DFT results

We ran HSE06 hybrid DFT on Zn at the Mg position (ZnMg) in Sr-Mg-Au-Ga compound SrMg2AuGa [I4mm] (1 in 10) and found that its density of states within about 0.4 eV of the Fermi level is 0.479 states/eV per atom.

We ran DFT (PBEsol) on a neutral Ga monovacancy (VGa) (next to 3 Pt) in Zr-Pt-Pd-Ga compound Zr2PtPdGa2 [P-6m2] (36-atom cell) and found that its density of states within about 0.4 eV of the Fermi level is 0.623 states/eV per atom.

When a neutral O interstitial in Ru3CuAl4 [P4/mmm] (32-atom cell) is calculated with SCAN+rVV10, the density of states within about 0.4 eV of the Fermi level is 0.392 states/eV per atom.

We ran mTASK on a neutral N vacancy (site 4 of 4) in Ga2AlN2As [Pm] (24-atom cell) and found that its density of states within about 0.4 eV of the Fermi level is 0.090 states/eV per atom.

When a neutral Ge monovacancy (VGe) (site 1 of 2) in yttrium iridium germanide YIr4Ge6 [I-42m] (33-atom cell) is calculated with BEEF-vdW, the density of states within about 0.4 eV of the Fermi level is 0.214 states/eV per atom.

We ran r2SCAN+SOC on the Rh-Zn-Ga compound RhZn2Ga [P4/mmm] and found that its density of states within about 0.4 eV of the Fermi level is 0.375 states/eV per atom.

We ran DFT-LDA on Ga at the Si position (GaSi) in titanium iron aluminum silicide Ti3FeAl3Si2 [P31m] (1 in 6) and found that its density of states within about 0.4 eV of the Fermi level is 0.735 states/eV per atom.

When Co at the Ni position (CoNi) (next to 1 Ti and 7 Zn) in Ti-Ni-Zn compound TiNi3Zn2 [P-3m1] (4.17% Co) is calculated with DFT (PBEsol), the density of states within about 0.4 eV of the Fermi level is 0.694 states/eV per atom.

We ran r2SCAN meta-GGA on the zirconium titanium oxide Zr6Ti12O [R-3m] and found that its density of states within about 0.4 eV of the Fermi level is 1.074 states/eV per atom.

We ran HISS on Pd at the Pt position (Pd_Pt) (site 1 of 5) in V-Pt-Zn compound VPt14Zn [P4/mmm] (1 in 28) and found that its density of states within about 0.4 eV of the Fermi level is 0.672 states/eV per atom.

We ran r2SCAN meta-GGA on a neutral Ca-on-Se antisite (next to 6 La) in CaLa3Se4 [Pm-3m] (32-atom cell) and found that its density of states within about 0.4 eV of the Fermi level is 0.473 states/eV per atom.

When CaY2Cu2Al7 [R-3m] is calculated with r2SCAN meta-GGA, the density of states within about 0.4 eV of the Fermi level is 0.364 states/eV per atom.

We ran HSE06 hybrid DFT on the zirconium selenide Zr3Se2 [I4/mmm] and found that its density of states within about 0.4 eV of the Fermi level is 0.283 states/eV per atom.

When neutral antisite Ir on the Sc sublattice (IrSc) in Sc-Hf-Ir compound Sc2HfIr9 [P4/mmm] (24-atom cell) is calculated with DFT (PBEsol), the density of states within about 0.4 eV of the Fermi level is 0.763 states/eV per atom.

When a neutral O monovacancy (v_O) (site 2 of 4) in tungsten titanium vanadium oxide W2TiVO8 [Imm2] (36-atom cell) is calculated with r2SCAN meta-GGA, the density of states within about 0.4 eV of the Fermi level is 0.301 states/eV per atom, the spin polarisation near the Fermi level is 16.30 %, the net spin moment of the cell is 3.641 μB and the largest spin moment on one atom is 1.478 μB.

We ran optB88-vdW on a neutral C interstitial (C_i) in Ca-Rh-Al compound CaRhAl11 [P-1] (26-atom cell) and found that its density of states within about 0.4 eV of the Fermi level is 0.353 states/eV per atom.